NbTa₁₁ [#65], Pb_Ta defect (site 2 of 5), 9.09% Pb by r²SCAN → cell length a 4.735 angstrom, b 14.06 angstrom, c-axis lattice parameter 6.668 angstrom, mean distance between the dopant and its 8 nearest neighbours 2.980 angstrom, relative change in volume per atom 2.512 %
AsBe₂P₃Sn₂ [#5], Si_Sn defect, 1 in 12 by r2SCAN+SOC (remark: doubtful: it includes the strain energy of another functional's geometry) → ΔE_sub -0.28 eV